Calculated properties

1. SiOCH, modeled as methylated amorphous SiO₂ with 2.8 Si-CH₃ and 1.4 OH per nm², reaction Si(NCO)4 → SiC4N4O4(CH3)* (in which the surface's Si-C bond parts, with what it took from the surface in brackets), 1.45 nm² cell: ωB97M-V//r²SCAN+rVV10 (remark: not checked against measurements; one patch of a glass that a learned potential made; the slab may have a lower form) final-state energy with products adsorbed, relative to reactants at infinite separation -1.35 eV
2. amorphous HfO₂ surface bearing 6.7 OH groups per nm², reaction [C2H5O]* + Hf(MeCp)2Me(OMe) → Me* + [C2H5O]Hf(MeCp)2(OMe) (Hf(MeCp)2Me(OMe) = methoxo(methyl)bis(methylcyclopentadienyl)hafnium) at a full inhibitor layer of ethanol (bound by EtOH + OH* → C2H5O* + H2O; 5.9 per nm²), less one molecule per cell,, 1.19 nm² cell: optB88-vdW//r²SCAN+rVV10 (remark: not checked against measurements; one patch of a glass that a learned potential made) final-state energy with products adsorbed, relative to reactants at infinite separation -0.97 eV, reaction energy from the separated reactants to the separated products 0.38 eV
3. clean (001) surface of C54-TiSi₂, reaction C5H4N* + H2 → pyridine + H* at a full inhibitor layer of pyridine (bound by pyridine → C5H4N* + H*; 3.8 per nm²), 1.57 nm² cell: rev-vdW-DF2//r²SCAN+rVV10 (remark: r2SCAN+rVV10 missed its lab check on layers' densities and losses; other bonds change too; the slab has a lower form) final-state energy with products adsorbed, relative to reactants at infinite separation 0.49 eV, reaction energy from the separated reactants to the separated products 1.77 eV, desorption energy E_des of the gas-phase product 1.28 eV
4. bare ruthenium(0001), reaction HfCl4 → HfCl3* + Cl* at a full inhibitor layer of 1-octanethiol (bound by OctSH → C8H17S* + ½ H2; 5.7 per nm²), less one molecule per cell,, 1.57 nm² cell: rev-vdW-DF2//r²SCAN+rVV10 (remark: not checked against measurements; the reference layer relaxed to a lower form) final-state energy with products adsorbed, relative to reactants at infinite separation -1.04 eV
5. Si(100)-(2×1), with one H on each dimer atom, carrying the product of Si-H* + Ru(tmm)(CO)3 → Si-Ru(CO)3(tmm·H)*, reaction Ru(CO)3(tmm·H)* + H2 → Ru(CO)2(tmm·H)(H2)* + CO, 1.18 nm² cell: ωB97M-V//r²SCAN+rVV10 (remark: not checked against measurements; the precursor's own reaction is doubtful) reaction energy from the separated reactants to the separated products 0.85 eV
6. bare cobalt(0001), reaction CoCp2 → C10H9Co* + H* (by C-H scission; CoCp2 = bis(cyclopentadienyl)cobalt) at a full inhibitor layer of acetic acid (bound by AcOH → C2H3O2* + ½ H2; 6.8 per nm²), 1.47 nm² cell: r²SCAN+rVV10 (remark: not checked against measurements; the inhibitors move aside, over an unknown barrier) final-state energy with products adsorbed, relative to reactants at infinite separation 1.71 eV
7. β-Si₃N₄(0001) slab with coverages of 6.0 nm⁻² for Si-H and 6.0 nm⁻² for NH, reaction Ru(dmbd)(CO)3 → Ru(dmbd)(CO)2* + CO (Ru(dmbd)(CO)3 = tricarbonyl(2,3-dimethylbutadiene)ruthenium), 1.50 nm² cell: HSE06-D3(BJ)//r²SCAN+rVV10 (remark: not checked against measurements) final-state energy with products adsorbed, relative to reactants at infinite separation 1.03 eV, reaction energy from the separated reactants to the separated products 1.21 eV, desorption energy E_des of the gas-phase product 0.17 eV
8. TiN (100), bare, reaction Mo(CO)6 → Mo(CO)5* + CO* at a full inhibitor layer of butanethiol (bound by BuSH → C4H9S* + ½ H2; 5.6 per nm²), less one molecule per cell,, 1.78 nm² cell: rev-vdW-DF2//r²SCAN+rVV10 (remark: not checked against measurements; other bonds change too; the reference layer relaxed to a lower form) final-state energy with products adsorbed, relative to reactants at infinite separation 1.38 eV
9. GaN(0001), with OH on three in four of the top Ga atoms and H2O on the rest, reaction O-H* + RuO4 → O-RuO3(OH)*, 1.05 nm² cell: r²SCAN+rVV10 (remark: not checked against measurements; other bonds change too; the polar slab has an unscreened field; the slab has a lower form) E(adsorbed products) − E(separated reactants), with the surface annealed 0.28 eV
10. (2×1)-reconstructed Si₀.₅Ge₀.₅(100) with each dimer atom capped by one H, reaction Ge-H* + SiH3Cl → Ge-SiH3* + HCl, 1.22 nm² cell: optB88-vdW//r²SCAN+rVV10 (remark: not checked against measurements; one random arrangement of the alloy) final-state energy with products adsorbed, relative to reactants at infinite separation 0.24 eV, reaction energy from the separated reactants to the separated products 0.42 eV, desorption energy E_des of the gas-phase product 0.19 eV
11. Al₂O₃ (amorphous, bare surface), reaction [C6H6N]* + Ru(tmm)(CO)3 → [C6H6N]Ru(tmm)(CO)2* + CO (Ru(tmm)(CO)3 = tricarbonyl(trimethylenemethane)ruthenium) at a full inhibitor layer of aniline (bound by aniline → C6H6N* + H*; 2.7 per nm²), less one molecule per cell,, 1.11 nm² cell: optB88-vdW//r²SCAN+rVV10 (remark: not checked against measurements; one patch of a glass that a learned potential made) final-state energy with products adsorbed, relative to reactants at infinite separation 0.64 eV, reaction energy from the separated reactants to the separated products 1.10 eV
12. bare molybdenum(110), reaction C3H4F3S* → C3H4F3* + S* at a full inhibitor layer of CF3C2H4SH (bound by CF3C2H4SH → C3H4SF3* + ½ H2; 5.9 per nm²), 1.54 nm² cell: RPBE//r²SCAN+rVV10 (remark: r2SCAN+rVV10 missed its lab check on layers' densities and losses; the products may lie far above their lowest places) heat of reaction at the DFT energy level (ΔE), to adsorbed products 0.38 eV
13. NiAl (110), bare, reaction Hf(NEtMe)4 → Hf(NEtMe)3* + NEtMe* (Hf(NEtMe)4 = tetrakis(ethylmethylamido)hafnium), 0.92 nm² cell: RPBE//r²SCAN+rVV10 (remark: not checked against measurements) final-state energy with products adsorbed, relative to reactants at infinite separation 1.62 eV
14. bare tungsten(110), reaction HfCp(NMe2)3 → C11H22HfN3* + H* (by C-H scission; HfCp(NMe2)3 = (cyclopentadienyl)tris(dimethylamido)hafnium) at a full inhibitor layer of aniline (bound by aniline → C6H6N* + ½ H2; 2.7 per nm²), 1.48 nm² cell: r²SCAN+rVV10 (remark: not checked against measurements; a product has no bond to the surface, and might desorb) final-state energy with products adsorbed, relative to reactants at infinite separation -0.18 eV
15. hydroxylated monoclinic ZrO2(-111), with 4.5 bridging OH per nm², carrying the product of Ru(dmbd)(CO)3 → Ru(dmbd)(CO)2* + CO, reaction Ru(dmbd)(CO)2* + H2 → RuH(CO)2(dmbd·H)*, 1.33 nm² cell: rev-vdW-DF2//r²SCAN+rVV10 (remark: not checked against measurements) final-state energy with products adsorbed, relative to reactants at infinite separation 0.48 eV
16. amorphous WO3 with 4.1 OH per nm² (a model of tungsten's native oxide), carrying the product of O-H* + Ru(cymene)(chd) → O-Ru(chd)(cymene·H)*, reaction Ru(chd)(cymene·H)* + H2 → Ru(cymene·H)(H2)* + chd, 1.46 nm² cell: rev-vdW-DF2//r²SCAN+rVV10 (remark: not checked against measurements; one patch of a glass that a learned potential made) reaction energy from the separated reactants to the separated products 0.82 eV
17. bare copper(111), reaction Si(OH)(OtBu)3 → C12H27O4Si* + H* (by C-H scission; Si(OH)(OtBu)3 = tris(tert-butoxy)(hydroxy)silane), 1.48 nm² cell: optB88-vdW//r²SCAN+rVV10 (remark: not checked against measurements) E(adsorbed products) − E(separated reactants), with the surface annealed -0.21 eV
18. wurtzite CoO(0001) with 5.7 bridging OH per nm² (a model of cobalt's native oxide), reaction MoO2Cl2 → MoO2Cl* + Cl* at a full inhibitor layer of acetylacetone (enol) (bound by Hacac + OH* → C5H7O2* + H2O; 2.8 per nm²), less one molecule per cell,, 1.40 nm² cell: HSE06-D3(BJ)//r²SCAN+rVV10 (remark: not checked against measurements) final-state energy with products adsorbed, relative to reactants at infinite separation -3.01 eV
19. amorphous MoO₃ surface bearing 4.1 OH groups per square nanometer, a model of the native oxide on Mo metal, reaction O-H* + MoO2Cl2 → O-MoO2Cl* + HCl at a full inhibitor layer of ethanol (bound by EtOH + OH* → C2H5O* + H2O; 3.4 per nm²), 1.46 nm² cell: HSE06-D3(BJ)//r²SCAN+rVV10 (remark: not checked against measurements; one patch of a glass that a learned potential made) final-state energy with products adsorbed, relative to reactants at infinite separation 0.16 eV
20. NiSi(010) without adsorbates, in the Pnma convention that takes b as the shortest axis, reaction [C4H9S]* + Hf(NMe2)4 → NMe2* + [C4H9S]Hf(NMe2)3 (Hf(NMe2)4 = tetrakis(dimethylamido)hafnium) at a full inhibitor layer of butanethiol (bound by BuSH → C4H9S* + H*; 4.4 per nm²), less one molecule per cell,, 1.13 nm² cell: optB88-vdW//r²SCAN+rVV10 (remark: not checked against measurements; other bonds change too; the reference layer relaxed to a lower form; the slab has a lower form) final-state energy with products adsorbed, relative to reactants at infinite separation -1.01 eV, reaction energy from the separated reactants to the separated products 0.44 eV
21. SiC (4H polytype, (0001) surface, one H bound to each top Si), reaction Si-H* + Ru(PhEt)(Et-chd) → Si-Ru(Et-chd)(PhEt·H)* (Ru(PhEt)(Et-chd) = (1-ethyl-1,4-cyclohexadiene)(ethylbenzene)ruthenium), 0.98 nm² cell: r²SCAN+rVV10 (remark: not checked against measurements; on the hexagonally stacked one of this polytype's two terraces) final-state energy with products adsorbed, relative to reactants at infinite separation 1.74 eV